Computed values

Q: What does r2SCAN+rVV10 give for tetragonal BaGa2Se4 (I422)?
A: The calculated band-gap energy is 2.25 eV.

Task: estimate the r2SCAN meta-GGA result for orthorhombic CaLaV2O6 (Imm2).
Answer: calculated band-gap energy 0.00 eV